According to r2SCAN on HSE06 geometries, the S–vacancy pair (S_Si–V_Si) in diamond cubic Si in No. 227 (charge +1, spin 1/2, about Cs symmetry, nucleus: Si with 4 Si at 2.34 to 2.38 Å, 5.91 Å from the atom with the most spin, mean of 2 alike) has an atomic spin population (Voronoi partitioning) of 0.026 electrons.